Simulation summary

Calculations on SnPbGe<sub>2</sub>Se<sub>2</sub>S<sub>2</sub> [P1, no. 1] with LDA yield a computed band gap of 0.00 eV.